Calculated properties

Within DFT-PBEsol, the (100) V5Al2 surface (C2/m, monoclinic) (9.1 Å thick) is found to have a surface energy of 2.55 J/m2.
A Ca substitutional on Ba (12-fold site) in Ba2SrIn (P4mm, tetragonal) (sublattice concentration 1/16) was studied in DFT-r2SCAN, where its lattice constant a equals 4.206 Å, its lattice constant c equals 11.09 Å, its mean distance from the doped site to its 12 nearest neighbours equals 4.430 Å and its change in volume per atom equals -1.456 %.
Se substituting for Br in HfCl2Br2 (P2/c) (1 in 12) was studied in DFT-r2SCAN, where its net spin moment of the cell equals 1 μB and its largest spin moment on one atom equals 0.573 μB.
Within DFT-r2SCAN, a Sb substitutional on Ge in Pt2Ge (I4/mmm, tetragonal) (sublattice concentration 1/8) is found to have a lattice constant a of 3.969 Å, a lattice constant c of 6.468 Å, a mean distance from the doped site to its 8 nearest neighbours of 2.651 Å and a change in volume per atom of 2.239 %.
Within DFT-r2SCAN, a Cl substitutional on Te (site 3 of 6) in MgCd2Te3 (P3m1, trigonal) (sublattice concentration 1/18) is found to have a lattice constant a of 4.624 Å, a lattice constant c of 22.51 Å, a mean distance from the doped site to its 4 nearest neighbours of 2.818 Å and a change in volume per atom of -0.049 %.
Within DFT-PBEsol, a Bi substitutional on Sb in TiV5Sb2 (P-4m2, tetragonal) (sublattice concentration 1/8) is found to have a density of states within about 0.4 eV of the Fermi level of 1.105 states/eV per atom.
The (010) surface of alpha-PbO2 (Pbcn) (8.9 Å film) was studied in DFT-PBEsol, where its electron affinity equals 7.01 eV.
the (010) Ir2Rh3 surface (P2_1/m, monoclinic) (3.8 Å thick) was studied in DFT-PBEsol, where its density of states within about 0.2 eV of the Fermi level equals 2.026 states/eV per atom.